LiCaZn4Ga2Al2 (C222) by MACE-MPA-0 (machine-learned potential) -> enthalpy of formation -0.18 eV per atom